DFT results

* bare C54-TiSi2(001), surface Ti atom (bonded to 8 Si, and to O of the adsorbate; level with the adsorbate-free surface's top heavy atom; one of 2 alike) beside intact adsorbed acetylacetone (enol), coverage 0.64 per nm²: r²SCAN ΔSCF on r²SCAN+rVV10 geometries (remark: its lab check passed, but had no case like this; the thin slab distorts; the surface is metastable, as it has a lower form; its calibration, in a metal, may not carry over) BE(Ti 2p3/2) relative to the Fermi edge with single-line experimental calibration 454.06 eV
* pristine TiN(100), surface Ti atom (bonded to 5 N, and to O of the adsorbate; 0.1 Å below the adsorbate-free surface's top heavy atom; one of 3 alike) beside intact adsorbed tricarbonyl(2,3-dimethylbutadiene)ruthenium, surface coverage 0.86 nm⁻²: r²SCAN ΔSCF on r²SCAN+rVV10 geometries (remark: its lab check passed, but had no case like this; its calibration, in a metal, may not carry over) BE(Ti 2p3/2) relative to the Fermi edge with single-line experimental calibration 454.94 eV